crystal & space group & case & method & remark & highest optical phonon frequency at Γ [cm⁻¹] \\
\hline
AgO4VZn & I-4, tetragonal & ε_biax = +1.6% in the (100) plane, all other strains zero & PBEsol & without LO-TO splitting & 822 \\